| Crystal | Symmetry | Theory | Electrical resistivity of a square nanowire 8 nm wide at 300 K [μΩ-cm] |
|---|---|---|---|
| Pt4SiH2 | P4/mmm | GGA-PBEsol | 10.5 |
| hexagonal ZrHf | P-6m2 | GGA-PBEsol | 62.3 |
| CuSe | F-43m | GGA-PBEsol | 29.1 |
| KSr2Cu2 | P-6m2 | GGA-PBEsol | 27.1 |
| tetragonal Rh2SrB2 | I4/mmm | GGA-PBEsol | 46.9 |
| hexagonal TlPd | P6/mmm | GGA-PBEsol | 12.8 |
| fcc NiH | - | GGA-PBEsol | 14.5 |
| InHf2C MAX phase | - | GGA-PBEsol | 18.7 |
| tetragonal In2MgNa | P4/mmm | GGA-PBEsol | 12.3 |
| tetragonal Zr2Si2SbTe | P4mm | GGA-PBEsol | 42.0 |
| hexagonal SnPd2Ba | P6_3/mmc | GGA-PBEsol | 18.0 |
| tetragonal AuPt2Lu | P4/mmm | GGA-PBEsol | 39.7 |
| tetragonal AlNa2Si | P4/nmm | GGA-PBEsol | 35.0 |
| PtCd2 | P4/mmm | GGA-PBEsol | 16.5 |
| hexagonal InHgTi4C2 | P-6m2 | GGA-PBEsol | 16.9 |
| rhombohedral CdPd3Ca2 | R-3m | GGA-PBEsol | 23.3 |
| tetragonal AlGaK | P4/nmm | GGA-PBEsol | 47.8 |
| trigonal La2CF | P-3m1 | GGA-PBEsol | 127.5 |
| tetragonal CaN2 | I4/mmm | GGA-PBEsol | 14.2 |
| tetragonal SnSrP | P4/nmm | GGA-PBEsol | 52.0 |
| tetragonal Ni2SrGeSi | I4mm | GGA-PBEsol | 34.1 |
| tetragonal RhAcC | P4_2/mmc | GGA-PBEsol | 17.9 |
| trigonal Al2LaGe2 | P-3m1 | GGA-PBEsol | 27.2 |
| V2CAs | P63/mmc | GGA-PBEsol | 30.7 |
| tetragonal Rh2CsAs2 | I4/mmm | GGA-PBEsol | 34.1 |
| Heusler AlZrCu2 | Fm-3m | GGA-PBEsol | 28.3 |
| tetragonal Ag2BaGe2 | I4/mmm | GGA-PBEsol | 20.6 |
| rhombohedral PdIrLi2 | R-3m | GGA-PBEsol | 8.0 |
| orthorhombic AuBaGe | Imm2 | GGA-PBEsol | 67.1 |
| hexagonal Al3CuLa3Ge2 | P-62m | GGA-PBEsol | 101.9 |
| rhombohedral AgCuPt2 | R-3m | GGA-PBEsol | 8.5 |
| tetragonal In4MgNa2 | I4/mmm | GGA-PBEsol | 15.9 |